Calculations on FeGa₂Nb₂ (space group #127) with optB88-vdW yield a net moment of 0.42 μB per atom.

Calculations on PbZn3Se3Te (space group Pmm2) with r2SCANh yield a calculated smallest direct gap of 2.533 eV.